[r2SCAN+rVV10] fluorinated β-Ga2O3(010), with 11.6 F per nm², ligand transfer F* + AlCl(CH3)2 → Cl* + AlF(CH3)2, which hands Cl to a top Ga atom (originally bonded to 3 F and 2 O; already with 2 Cl in place of as many F), 1.37 nm² cell (remark: the surface is metastable, as it has a lower form): Cl-Ga separation at the saddle point (bond formed in the reaction) = 2.33 Å, Al-F separation at the saddle point (bond formed in the reaction) = 1.77 Å, Al-Cl separation at the saddle point (bond broken in the reaction) = 2.73 Å, lower bound on the imaginary frequency of the transition state = 154 1/cm